Compound, System, Method, Remark, "Lowest segregation energy E_seg,min with respect to the most stable solute site in bulk Ir (negative if bound) [eV]"
W-doped Σ3 (112)[1-10] symmetric tilt grain boundary of fcc Ir, 1.38 solutes per nm² of boundary, RPBE, the same calculation in r2SCAN missed its lab check; the solute's site lies off the boundary plane, 0.09